compound, system, functional, remark, areal number density of film O to electrode Al contacts [per nm²], d_min(O_film–Al_electrode) [Å], average length of interfacial contacts between O atoms of the film and Al atoms of the electrode [Å], areal number density of film O to electrode Ru contacts [per nm²], d_min(O_film–Ru_electrode) [Å], average length of interfacial contacts between O atoms of the film and Ru atoms of the electrode [Å]
shorted capacitor of monoclinic (P21/c) ZrO2 (001) between RuAl(110) electrodes, "8 cation planes thick, clamped to the polar phase's lattice, twofold axis a along the polar phase's long axis, CsCl-type RuAl strained to fit the film, abrupt single-domain model, at the narrower of its two interfaces", r2SCAN+rVV10, not checked against measurements, 6.3, 1.87, 1.90, 7.5, 2.09, 2.24